Simulation summary

Cs1 Na2 Rb1 S1 Se1 (space group Pm, #6); PET-MAD-S 1.6 (machine-learned potential); energy relative to the Imm2 ordering: -0.577 meV atom⁻¹